Task: estimate the HSE06 result for Cd5NiO6 (P31m) (remark: doubtful: it includes the strain energy of another functional's geometry).
Answer: formation energy -0.97 eV per atom

Task: estimate the PBEsol result for NbFe$_2$Ni$_5$ intermetallic (I4/mmm).
Answer: magnetic moment 0.78 μB per atom

Q: What does r2SCAN+rVV10 give for the technetium chloride TcCl$_6$ (P$\bar{3}$1m)?
A: The calculated band gap is 0.00 eV.

Q: What does LDA give for the zirconium cobalt germanide ZrCoGe (P6$_3$/mmc)?
A: The volume is 14.8 Å³ per atom.

Task: estimate the r2SCAN result for the cesium silver iodide Cs$_3$Ag$_2$I (P4/mmm).
Answer: electron effective mass 0.36 electron masses

Task: estimate the r2SCAN result for K$_4$AuI$_2$Cl (Imma).
Answer: electron effective mass 0.77 electron masses

Task: estimate the rev-vdW-DF2 result for the hafnium tin platinum sulfide HfSnPtS$_6$ (P$\bar{3}$1m).
Answer: formation energy -0.88 eV per atom

Task: estimate the PBEsol result for Pt$_9$AuSn$_2$ intermetallic (P4/mmm).
Answer: bulk modulus 237 GPa

Task: estimate the r2SCAN result for the yttrium rhodium hydride YRhH$_6$ (R$\bar{3}$m).
Answer: hole mass (harmonic mean over directions) 0.265 m_e

Q: What does HSE06 give for RbLiH2Br2Cl2 (C2) (+1.2% uniaxial strain along [010])?
A: The longest distance from Li to its first shell of neighbours is 2.516 Å.

Q: What does HSE06 give for SbIn$_3$Te$_6$ (P2$_1$/m)?
A: The calculated smallest direct gap is 1.093 eV.

Q: What does PBEsol give for the magnesium mercury lead phosphide MgHgPb$_2$P$_4$ (I$\bar{4}$)?
A: The shear modulus (Hill average) is 23.14 GPa, the Young's modulus (Hill average) is 60.95 GPa, the elastic constant C11 is 73.94 GPa, the elastic constant C12 is 47.13 GPa, the elastic constant C13 is 45.56 GPa and the elastic constant C33 is 75.62 GPa.

Task: estimate the r2SCAN+D3(BJ) result for C$_2$H$_{12}$F$_6$N$_6$Ti (C2/m) ((001)-plane biaxial strain: +2.4%).
Answer: volume 9.6 Å³ per atom

Q: What does PBEsol+DMFT give for the zirconium manganese germanide ZrMnGe (P$\bar{6}$2m) (constrained to the TaMnGe lattice)?
A: The largest lasting moment of a d shell in the paramagnet is 1.081 μB, the largest instantaneous moment of a d shell is 2.206 μB and the mass enhancement of the quasiparticles is 2.062.

Task: estimate the PBEsol result for RhCo$_4$Ga$_5$ intermetallic (P4/mmm) (ε = +1% along [001], all other strain components zero).
Answer: magnetic moment 0.06 μB per atom

Task: estimate the HSE12s result for ZrTaNb (P3m1) (-3.6% biaxial strain in the (0001) plane).
Answer: density of states within about 0.2 eV of the Fermi level 0.965 states/eV per atom and mean Fermi velocity 4.256 10⁵ m/s

Task: estimate the PBEsol result for Lu$_2$SSe$_2$ (C2/m) (ordered, space group C2/m) (remark: doubtful: it relaxed to a cell whose proportions differ from the given one's by over 8%).
Answer: volume 25.7 Å³ per atom

Task: estimate the r2SCAN result for Co4NiPt4Cu (Cm) (at 6 GPa).
Answer: volume 12.6 Å³ per atom

Q: What does r2SCAN+D3(BJ) give for C12H8Br2AuN4 (P-1) (at a pressure of 7.5 GPa)?
A: The lattice constant a is 6.185 Å, the lattice constant b is 6.848 Å, the lattice constant c is 7.478 Å, the density is 3.571 g/cm³, the mean distance to the nearest neighbour is 1.275 Å and the shortest distance from H to its first shell of neighbours is 1.076 Å.

Q: What does MACE-MPA-0 (machine-learned potential) give for IrFeZn6 (Pmm2) (remark: not the ground state)?
A: The volume is 13.8 Å³ per atom.

Task: estimate the EAM (force field) result for Ta$_2$W$_4$Mo intermetallic (R$\bar{3}$m).
Answer: lowest optical phonon at the zone centre (negative if imaginary) 113.4 cm⁻¹

Experiment gives Nb2O5 (phase not stated) a band gap of 3.4 eV (n-type).
Task: estimate the HSE06 result for Nb2O5 (C2/m) (+3% shear strain between [001] and [010]).
Answer: calculated band gap 4.12 eV

Task: estimate the vdW-DF-cx result for Ti4SnSiC2 (P-6m2) (-0.5% uniaxial strain along [11-20]).
Answer: calculated band gap 0.00 eV

Q: What does WC give for wurtzite magnesium telluride?
A: The bulk modulus is 37 GPa.